Within r2SCAN meta-GGA, Fe4Co3 (100) (I4/mmm, no. 139) (film 4.2 angstroms in thickness) is found to have a magnetic moment of 2.57 μB per atom.
Rb2RuCl4Br2 (100) (I4/mmm, no. 139) (film 3.6 angstroms in thickness) was studied in DFT (PBEsol), where its magnetic moment equals 0.22 μB per atom.
Within r2SCAN meta-GGA, the (110) surface of Fe2Nb2O7 (C2/m) (10.0 Å film) is found to have a magnetic moment of 0.73 μB per atom.
Within rVV10, an isolated sheet of MgMn2Cl6 (C2/m, no. 12) (N = 2 layers) (remark: not the ground state) is found to have a magnetic moment of 1.11 μB per atom.
Within HSE06 hybrid DFT, sodium nickel oxide (010) (P21/c, no. 14) (film 7.5 angstroms in thickness) is found to have a magnetic moment of 0.25 μB per atom.
An isolated sheet of HfZrVS6 (P312, no. 149) (1-layer-thick film) was studied in HISS (remark: doubtful: the cells may be in different spin or electronic states, so their differences needn't come from the stated change), where its magnetic moment equals 0.11 μB per atom.
Within HSE06+D3(BJ), an isolated sheet of GdSI (Pmmn, no. 59) (N = 2 layers) is found to have a magnetic moment of 2.33 μB per atom.
Within BLYP, Ba2SrFe2PbO9 (P-3m1, no. 164) is found to have a magnetic moment of 0.52 μB per atom.
Within r2SCAN meta-GGA, VW2GeSi5 (100) (Fmm2, no. 42) (film 6.8 angstroms in thickness) is found to have a magnetic moment of 0.24 μB per atom.
Within OFR2, FeB-type MnB (Pnma) is found to have a magnetic moment of 0.94 μB per atom. Experimentally, it has a saturation moment per atom of 0.96 μB (extrapolated to 0 K).
Fe3PtNi2 (P4/mmm, no. 123) was studied in r2SCAN meta-GGA, where its magnetic moment equals 1.78 μB per atom.
Within optB86b-vdW, ZrTaNbMoS8 (Pmm2, no. 25) (remark: doubtful: a missing or small moment may come from starting with too little spin, or none) is found to have a magnetic moment of 0.00 μB per atom.